Calculated properties

| compound | space group | theory | result |
|---|---|---|---|
| LiHgSBr | Pmma, orthorhombic | r²SCAN+rVV10 | mean Li Bader volume 3.8 Å³; mean Hg Bader volume 25.2 Å³; mean S Bader volume 32.3 Å³; mean Br Bader volume 40.1 Å³ |
| MgAg6Sn2 | P42/mnm | r²SCAN | interband imaginary permittivity ε″ at 0.5 eV 102; interband imaginary permittivity ε″ at 0.75 eV 66; interband imaginary permittivity ε″ at 1 eV 48; interband imaginary permittivity ε″ at 1.25 eV 32; interband imaginary permittivity ε″ at 1.5 eV 28; interband imaginary permittivity ε″ at 2 eV 18 |